Simulation summary

compound; space group; functional; ΔEf [eV per atom]
Ga4AlSb3As2; Imm2; hybrid DFT (HSE06); -0.32